First-principles data

DFT-HSE06 run on Mg7CdTa16O48 [No. 69] finished: calculated E_gap = 4.44 eV
r2SCANh run on Y7V8WO32 [I-4] finished: calculated density = 5.24 g/cm³, signed distance to the hull of all other phases (positive above) = 83 meV/atom
r2SCAN+rVV10 run on Sc2Au2Sn [P4/mbm] finished: net magnetic moment μ = 0.00 μB/atom
r2SCAN+rVV10 run on Dy3SnSe2 [No. 164] finished: calculated density = 8.30 g/cm³, signed distance to the hull of all other phases (positive above) = 55 meV/atom, electronic density of states at the Fermi level N(E_F) = 0.35 per eV per atom
r2SCAN+rVV10 run on InIrO4 [No. 13] finished: formation energy per atom = -1.21 eV atom⁻¹
the study of doping limits (r2SCAN, against HSE06's band edges) run on Cu2InGaO4 [P-3m1] finished: n-type dopability limit below the conduction-band minimum (CBM) = 0.77 eV, lowest Fermi level attainable by p-type doping, referenced to the VBM = -0.45 eV
DFT-r2SCAN run on HfPtAl [No. 189] finished: net magnetic moment μ = 0.00 μB/atom
r2SCAN+rVV10 run on Ge4AsTe5 [Immm] finished: modulus of elasticity in shear = 28 GPa, Young's modulus E = 72 GPa
G0W0 from r2SCAN, before the exciton run on AgAlO2 (silver aluminium oxide) [No. 33] finished: calculated E_g (G0W0, no excitonic correction) = 2.85 eV
DFT-r2SCAN run on CoPt8(301) [No. 139] (remark: on (301), with the saddle 0.78 eV below the gas) finished: energy barrier for dissociating gaseous H2S on the surface (r²SCAN) = 0.00 eV
r2SCAN+rVV10 run on Sc4PS2 [Cmcm] finished: formation energy per atom = -1.72 eV atom⁻¹
DFT-PBEsol run on La4GeSe3 [No. 139] finished: net magnetic moment μ = 0.00 μB/atom
DFT-r2SCAN run on Al2Ti7O15(100) [No. 12] finished: surface energy γ = 1.12 J m-2
DFT-r2SCAN run on Ca4Zr3V8MoO32 [No. 121], no spin finished: volume = 12.4 Å³ per atom
RPBE run on V2GaC(10-10) [No. 194] finished: CO adsorption energy (RPBE) = -1.19 eV
DFT-HSE06 run on CuMg17Zn9O27 [No. 8] finished: calculated E_gap = 3.26 eV
band alignment in G0W0 (on r2SCAN's bands) run on PrAsO3(101) [No. 14] (remark: 4f levels left out) finished: ionisation potential of the most stable crystal face from one-shot GW = 7.49 eV, EA (G0W0, most stable surface) = 2.35 eV
DD-r2SCANH with spin-orbit coupling run on CdSiN2 [No. 26] finished: calculated E_gap = 2.87 eV
r2SCANh run on CaNiSi2O6 [No. 15] finished: largest atomic magnetic moment = 1.73 Bohr magnetons, magnetic polarization J = 0.00 T, energy change from FM to the most stable non-FM ordering = -2 meV per magnetic atom
r2SCAN+rVV10 run on TeSO4 [No. 9] finished: volume = 14.4 Å³ per atom
DFT-r2SCAN run on BaDyCuTe3 [No. 63] finished: modulus of elasticity in shear = 19 GPa, Young's modulus E = 49 GPa
DFT (LDA) run on Hf3Zr5N8(01-12) [No. 166] finished: surface energy γ = 1.82 J m-2
DFT-r2SCAN run on cubic Laves phase SrPd2 [Fd-3m] finished: calculated density = 8.23 g/cm³, signed distance to the hull of all other phases (positive above) = -63 meV/atom, energy of cohesion = 3.99 eV atom⁻¹, electronic density of states at the Fermi level N(E_F) = 0.32 per eV per atom; vs measured: density = 8.474 g/cm³ (Cu2Mg type (C15))
DFT-HSE06 run on monoclinic zinc diarsenide finished: calculated min. direct gap = 0.92 eV, calculated band gap with SOC = 0.90 eV; vs measured: band gap = 0.92 eV, band gap = 0.9 eV (298 K)